CrZnAl2 [No. 119] (lattice fixed to that of WZnAl2) was studied in r²SCAN, where its mean distance to the nearest neighbour equals 2.618 Å and its mean distance from the Cr site to its 12 nearest neighbours equals 2.746 Å.

RuCoPbO6 [No. 149] (P = 8 GPa) was studied in PET-OMat-S (machine-learned potential), where its lowest optical phonon at the zone centre (negative if imaginary) equals 84.31 cm⁻¹.

Within HSE, beta-BaHfP2O8 is found to have a computed band gap of 6.31 eV.

Within Stillinger-Weber (force field), HgZn2CdSSe3 [No. 8] (+1.5% (001) biaxial strain) is found to have a volume of 24.9 Å³ per atom.

CoMoCu [P4/nmm] was studied in r²SCAN (remark: without LO-TO splitting), where its highest zone-center phonon frequency equals 265 cm⁻¹.

Mg3Sc3Zn2Al [P-62m] was studied in HSE (remark: without LO-TO splitting), where its highest zone-center phonon frequency equals 328 cm⁻¹.

Pd5CdSe [No. 123] was studied in GGA-PBEsol, where its resistivity from phonons at 300 K (in the basal plane) equals 24.11 μΩ cm, its resistivity from phonons at 300 K (along c) equals 16.98 μΩ cm, its electron-phonon coupling constant λ equals 0.224 and its electrons' mean free path at 300 K equals 15.53 nm.

RhPdCuAl [No. 216] (+2% (111) biaxial strain) was studied in r²SCAN, where its lattice constant a equals 6.010 Å, its density equals 9.179 g/cm³, its mean distance to the nearest neighbour equals 2.541 Å, its shortest distance from Cu to its first shell of neighbours equals 2.553 Å, its longest distance from Cu to its first shell of neighbours equals 2.619 Å and its strain normal to the (111) plane equals -1.299 %.

Y3LuGaB3 [No. 8] was studied in SG4 (remark: doubtful: the cell and its end members may not have kept one structure), where its energy of mixing from Y3LuB4 and Y3LuGa4 in the Cm structure equals 175.5 meV/atom.

BaSrAuAs [No. 216] was studied in LDA, where its hole mass (harmonic mean over directions) equals 0.191 m_e, its shear modulus (Hill average) equals 26.15 GPa, its Young's modulus (Hill average) equals 66.76 GPa, its elastic constant C11 equals 94.55 GPa and its elastic constant C12 equals 27.40 GPa.

BaCrNiAs2 [I-4m2] (+3.6% biaxial strain in the (100) plane) was studied in PBEsol+SOC, where its density of states within about 0.2 eV of the Fermi level equals 0.538 states/eV per atom, its largest spin moment on one atom equals 2.446 μB and its largest orbital moment on one atom, in size equals 0.043 μB.

TiPtSi [No. 216] was studied in PBEsol+DMFT, where its largest lasting moment of a d shell in the paramagnet equals 0.000 μB and its largest instantaneous moment of a d shell equals 1.574 μB.